DFT results

monolayer MoS2, after adsorbing 5.7 F per nm², 1.40 nm² cell by r2SCAN+rVV10 (remark: a rebuilt layer, which a real surface needn't reach; from a provisional projection; its electronic state is in doubt) => mean ICOHP of the intact Mo–S back bonds before modification, for surface Mo bonded to 1 F of the added atoms -3.46 eV, avg. ICOHP (Mo–S back bonds, intact), after modification, surface Mo bound to 1 added F -3.68 eV